crystal	symmetry	case	theory	result
La2PdAs	Cmcm, No. 63	(110) face, 8.1 Å thick layer	r²SCAN	calculated Eg 0.0 eV
Na4TlI5	Immm, No. 71	(010) face, 6.6 Å thick layer	HISS+SOC	calculated Eg 4.2 eV
MgZn2SSe2	I-4m2, No. 119	-	HSE03	me* 0.18 m0
PdAg5	Cmmm, No. 65	(100) face, 6.1 Å thick layer	r²SCAN	average DOS within approximately ±0.2 eV of the Fermi level 0.308 states/eV per atom